Q: What does PET-MAD-S 1.6 (machine-learned potential) give for Ti4CN3 in Pm-3m (pressurized to 5 GPa)?
A: The lowest optical phonon frequency at Γ (imaginary shown as negative) is 219.6 cm^-1.